R-3m NaInS2(10-14) on F-43m GaAs(110) | r2SCAN+rVV10 with HSE06 band edges | valence offset (film less substrate): -1.89 eV | conduction offset (film less substrate): -0.39 eV